Simulation summary

With DFT-PBEsol, we obtain for an Al2RuNbTi(110) slab (I4mm, tetragonal) (t_film = 8.7 Å) a density of electronic states g(E) within roughly 0.2 eV on either side of the Fermi level of 0.690 states/eV per atom. Calculations on ordered InP0.5As0.5 (P3m1, trigonal) with r2SCAN+rVV10 yield a compression modulus of 65 GPa. With DFT-PBEsol, we obtain for Co2CaAs2 (I4/mmm, tetragonal) a calculated energy gap of 0.00 eV. With r2SCAN+rVV10, we obtain for a Ga2CaC2(110) slab (P2/m, monoclinic) (t_film = 10.2 Å) a calculated energy gap of 0.00 eV. With DFT-PBE, we obtain for a nanosheet of PbAl2GeI2 (remark: doubtful) a WF of 3.98 eV. With DFT-r2SCAN, we obtain for Ga at the Pb position (Ga(Pb)) in PbRb2Cl6 (Fm-3m, cubic) (1 in every 4 substituted) (remark: doubtful: the cell's symmetry or starting geometry may have kept it from a lower structure) a doped-site bond distance d_avg, averaged over the 6 nearest neighbours of 2.362 Å. Calculations on a WSnO4(110) slab (I4_1md, tetragonal) (t_film = 4.8 Å) with SevenNet-l3i5 (machine-learned potential) yield a surface energy of 0.57 J m-2. With rSCAN, we obtain for ordered Zr0.5Ti0.5GeSi (C2, monoclinic) a density of electronic states g(E) within roughly 0.2 eV on either side of the Fermi level of 0.337 states/eV per atom. Calculations on Pb at the In position (Pb(In)) in In2AgNa3 (Fd-3m, cubic) (1 in every 8 substituted) with DFT-PBEsol yield a density of electronic states g(E) within roughly 0.4 eV on either side of the Fermi level of 0.343 states/eV per atom. With DFT-PBE, we obtain for Hf substituting for La in LaAgO2 (R-3m) (1 in 7) (remark: doubtful) a substitutional energy of 0.89 eV. Calculations on neutral Se on the Ge site (Se(Ge)) (site 1 of 2) in a sheet of GeAsSe (24-atom host supercell, chemical potentials taken from the elemental phases) with rSCAN (remark: doubtful: it includes the strain energy of another functional's geometry) yield a defect formation energy of 2.19 eV. With DFT-PBEsol, we obtain for WBa2TeO8 (I-4, tetragonal) (remark: doubtful: it includes the strain energy of another functional's geometry) a formation energy from the elements of -2.22 eV per atom. With MACE-MPA-0 (machine-learned potential), we obtain for Sn2Mn6YGe4 (P-6m2, hexagonal) a G_Hill of 69.78 GPa, a modulus of elasticity (Hill average) of 164.2 GPa, a highest Gamma-point phonon wavenumber of the calculated cell of 282.0 cm⁻¹, an E_mix (ref. YMn6Sn6 and YMn6Ge6, both P6/mmm) of 71.97 meV atom⁻¹, a Poisson's ratio νH in the Hill approximation of 0.176 and a longitudinal sound velocity vl (polycrystalline) of 4.848 km s⁻¹. Calculations on ordered In0.5Al0.375Ga0.125P (P3m1, trigonal) with RPBE yield a hole effective mass (harmonic mean over directions) of 0.318 m_0. Calculations on ordered Al0.625In0.375P0.25As0.25Sb0.5 (Cm, monoclinic) with PBE+D3 yield an electron effective mass of 0.10 m_0. Calculations on a nanosheet of NiCoAsI (P3m1, trigonal) (4L) with rev-vdW-DF2 yield a mean NN distance of 2.334 Å, a distance between the outermost atomic planes of 23.16 Å and a mean interlayer d-spacing of 6.573 Å. With MACE-MPA-0 (machine-learned potential), we obtain for Sc5N4P (I4/m, tetragonal) a formation energy from the elements of -1.69 eV per atom. With DFT-PBE, we obtain for a zinc-blende Sn0.5Ge0.5(110) slab (d_slab = 11.0 Å, hydrogen termination) a γ (relative to bulk and molecular H2) of 0.419 J m-2. Calculations on an AlIn2P2As(11-20) slab (P3m1, trigonal) (t_film = 4.1 Å) with PET-OMAD-S+D3(BJ) (machine-learned potential) yield a surface energy of 0.81 J m-2. Calculations on Cu3ZnPd2 (P-3m1) with DFT-PBEsol yield a density of electronic states g(E) within roughly 0.4 eV on either side of the Fermi level of 0.355 states/eV per atom, a directionally averaged bare plasma frequency of 7.022 eV, an in-plane Drude plasma frequency of 7.140 eV, a ħω_p,c of 6.778 eV, a directionally averaged resistivity–mean free path product of 8.349 10⁻¹⁶ Ω m² and a (ρλ)_ab of 8.157 10⁻¹⁶ Ω m². With DFT (LDA), we obtain for a nanosheet of 3R-WS2 (3L) (remark: doubtful) a CBM depth below vacuum of 4.17 eV. With revTPSS, we obtain for Ta substituting for Sn in SnOS (P213) (1 in 8) (remark: doubtful: it includes the strain energy of another functional's geometry) a substitutional energy of -2.59 eV. Calculations on a ZrN(10-10) slab (P6_3/mmc, hexagonal) (t_film = 11.1 Å) with DFT (LDA) yield a density of electronic states g(E) within roughly 0.2 eV on either side of the Fermi level of 0.402 states/eV per atom. With DFT-PBEsol, we obtain for an ordered Hf0.5Zr0.5N(110) slab (P4/mmm, tetragonal) (t_film = 9.1 Å) (remark: doubtful: it includes the strain energy of another functional's geometry) a surface energy of 1.75 J m-2.